Calculated properties

With RPBE, we obtain for interstitial C at the Σ5 (210)[001] symmetric tilt grain boundary in CsCl-type NiAl (one solute atom per 0.73 nm²) (remark: not checked against measurements) an E_seg,min (bulk interstitial reference in NiAl, negative = bound) of -1.57 eV.